DFT results

Compound; Symmetry; System; Theory; Remark; Result
Co4FeSb4; I4/m, No. 87; -; DFT-r2SCAN; doubtful: it includes the strain energy of another functional's geometry; energy of mixing from Fe5Sb4 and Co5Sb4 in the I4/m structure -62.20 meV/atom
AlIn2; C2/c, No. 15; cadmium atom occupying an aluminum lattice site, on 1 of 8 sublattice sites; DFT-HSE06; doubtful; density of states within about 0.4 eV of the Fermi level 0.360 states/eV per atom
Sr2Pb4Te3Se3; C2/m; -; PET-OMat-S (machine-learned potential); -; volume 33.4 Å³/atom
Zn2CuY3; P4/mmm, No. 123; -; SG4; doubtful: it includes the strain energy of another functional's geometry; energy of formation -0.29 eV/atom